Computed values

reduced-density amorphous InGaZnO4 (ρ = 5.53 g cm⁻³), O atom (neighbours Ga at 1.88 Å (which has 4 O), In at 2.04 Å (4 O), In at 2.07 Å (5 O); 2.35 Å from the defect) at an O vacancy (charge +2; the missing O was bonded to 2 In and 1 Ga; nearest metals In at 2.1 Å, In at 2.5 Å, Ga at 2.6 Å, Ga at 3.2 Å and Zn at 3.6 Å) by LAK on r2SCAN geometries (remark: such values missed their lab check; a learned potential made the glass; includes a lasting rearrangement of the glass) → C_Q(¹⁷O) 5.47 MHz, electric field gradient asymmetry parameter 0.86
AlEt3 adsorbed on fluorinated monoclinic ZrO2(-111), with 18.0 F per nm², coverage 0.75 per nm², intact by r2SCAN+rVV10 (remark: not checked against measurements; partly dissociated, with a bond stretched by over 18%; counts from the monomer, though the vapour can be largely dimers; the surface is metastable, as it has a lower form; a bond of the surface opens) → energy of adsorption, negative when adsorption is favorable -1.28 eV
B4Rh8Zn5 [Cmmm], relaxed using the r2SCAN functional, c the shortest axis and b the longest by LAK → specific Sharvin conductance, (001) plane 0.543 ×10¹⁵ S/m², specific Sharvin conductance, (100) plane 0.378 ×10¹⁵ S/m², specific Sharvin conductance, (010) plane 0.270 ×10¹⁵ S/m², specific Sharvin conductance, (110) plane 0.360 ×10¹⁵ S/m², specific Sharvin conductance, (101) plane 0.523 ×10¹⁵ S/m², specific Sharvin conductance, (011) plane 0.537 ×10¹⁵ S/m²
gaseous SeCl(NEtMe), name: chloro(ethylmethylamido)selenium by binary-encounter-Bethe (BEB) theory on Hartree-Fock orbitals with an ωB97M-V threshold (remark: not checked against measurements) → σ_ion (total, electron impact, 10 eV) 0.317 Å², σ_ion (total, electron impact, 12 eV) 0.937 Å², σ_ion (total, electron impact, 15 eV) 2.60 Å², σ_ion (total, electron impact, 20 eV) 6.35 Å², σ_ion (total, electron impact, 30 eV) 11.8 Å², σ_ion (total, electron impact, 50 eV) 16.2 Å²